DFT results

| compound | system | functional | remark | mean linear strain ε_lin if the fixed-cell constraint were released [%] | c-axis strain ε_c for an unconstrained cell [%] | stress-free strain perpendicular to c [%] | linear lattice strain per unit dopant concentration [Å3] | calculated bandgap shift caused solely by the dopants' lattice strain [eV] |
|---|---|---|---|---|---|---|---|---|
| GaAlAs2 (P-4m2) with C on 3.12% of the Ga sites (3.4×10²⁰ cm⁻³) | ordered alloy, periodic array of neutral dopants, at the undoped r2SCAN lattice | r2SCAN | not checked against measurements | -0.220 | -0.231 | -0.215 | -6.44 | 0.021 |